Calculated properties

crystal & system & functional & remark & conduction band minimum below the vacuum level [eV] \\
\hline
SnS2 & sheet, two layers, turned 180°, S over S & r2SCAN+D3(BJ) & - & 5.3 \\
MoTe2 & sheet & rev-vdW-DF2 & - & 4.0 \\
SnSSe & sheet, two layers, turned 180°, Se over Se & PBEsol+D3(BJ)+SOC & doubtful & 5.6 \\
PtSeTe & 2D sheet, 2L, parallel, top-layer Te over bottom-layer Se & PBE & doubtful & 5.1 \\
MoSeTe & 2D sheet, bilayer, one layer rotated by 180°, Te directly above Se & rev-vdW-DF2 & doubtful & 5.1 \\
InS (indium monosulfide) & 2D sheet, bilayer, parallel stacking, S above a hollow site & PBE+D3(BJ) & - & 4.7 \\
Ge$_{2}$SbBiSe$_{5}$ & 2D sheet, bilayer, parallel stacking, Se over Se & HSE06 & - & 4.6 \\
MgCl$_{2}$ (magnesium chloride) & 2D sheet, bilayer, parallel stacking, Cl above subsurface Cl & HSEsol & - & 2.0 \\
CdI$_{2}$ (cadmium iodide) & 2D sheet & PBE+D3(BJ) & - & 3.8 \\
InGaS2 & sheet, two layers, turned 180°, S over Ga & HSE06@PBE & doubtful & 4.0 \\
CaCl2 & sheet & PBE+D3(BJ) & - & 2.4 \\
ordered InSe$_{0.5}$S$_{0.5}$ & 2D sheet, bilayer, parallel stacking, S above a hollow site & BLYP+D3(BJ) & doubtful & 4.4 \\
GeBi$_{2}$SeTe$_{3}$ & 2D sheet & HSE03 & doubtful & 4.1 \\
SnSe$_{2}$ (tin diselenide) & 2D sheet, two monolayers stacked with a 180° twist, selenium above selenium & r2SCAN+D3(BJ) & - & 5.3 \\
Sb$_{2}$SeTe$_{2}$ & 2D sheet, bilayer, parallel stacking, Te over Te & PBEsol+D3(BJ) & doubtful & 4.8 \\
MoSe2 & sheet, two layers, turned 180°, Se over Se & PBEsol & - & 3.9 \\
BiSbSe2Te & sheet, two layers, parallel, Se over Bi & r2SCAN+rVV10 & - & 4.7 \\
WS$_{2}$ (tungsten disulfide) & 2D sheet, bilayer, parallel stacking, S over S & PBE+D3(BJ) & - & 3.8 \\
WSTe & 2D sheet, bilayer, one layer rotated by 180°, S directly above Te & r2SCAN+rVV10 & doubtful & 3.1 \\
VPO3 & sheet & PBE & doubtful: a missing or small moment may come from starting with too little spin, or none & 4.8 \\
ZrSeTe & sheet, two layers, parallel, Te over Se & HSEsol & doubtful & 5.2 \\
ordered In$_{0.5}$Ga$_{0.5}$S$_{0.5}$Se$_{0.5}$ & 2D sheet, 2L, parallel, top-layer S over bottom-layer Se & r2SCAN+D3(BJ) & doubtful & 3.9 \\
InSe (indium monoselenide) & 2D sheet, bilayer, parallel stacking, Se above a hollow site & PBE+D3 & - & 4.7 \\
HgGeSe$_{2}$ & 2D sheet & rev-vdW-DF2 & doubtful & 5.5 \\
BiSbS$_{3}$ & 2D sheet & LDA & - & 5.3 \\
ScSbTe$_{3}$ & 2D sheet & r2SCAN+rVV10 & doubtful & 3.5 \\
ScSbSe2Te & sheet, two layers, turned 180°, Te over Se & PBE+D3(BJ) & doubtful & 3.9 \\
CdBr2 & sheet, two layers, turned 180°, Br over a deeper Br & PBE+D3 & - & 4.2 \\
Bi2Se2Te & sheet, two layers, parallel, Se over Se & LDA & - & 5.1 \\
PbSe (lead selenide) & 2D sheet, bilayer, parallel stacking, Pb above a hollow site & rev-vdW-DF2 & doubtful & 6.0 \\
ZrSSe & 2D sheet, bilayer, one layer rotated by 180°, S directly above Se & PBE+D3(BJ) & doubtful & 5.4 \\
WSSe & 2D sheet, bilayer, one layer rotated by 180°, S at the hollow site & HSE06@PBE & doubtful & 3.0 \\